First-principles data

When BiSn2Se2Br3 (space group Cmc21) is calculated with a fit to the RPA's screening (on r2SCAN's bands), the range-separation parameter of the model dielectric function is 1.14 Å⁻¹.
When Mg2ZnP2 (space group P3m1) is calculated with a fit to the RPA's screening (on r2SCAN's bands), the range-separation parameter of the model dielectric function is 1.23 Å⁻¹.
We ran a fit to the RPA's screening (on r2SCAN's bands) on Cd5S4Cl2 (space group Cm) and found that its range-separation parameter of the model dielectric function is 1.22 Å⁻¹.
We ran a fit to the RPA's screening (on r2SCAN's bands) on CsLuSiS4 (space group P212121) and found that its range-separation parameter of the model dielectric function is 1.25 Å⁻¹.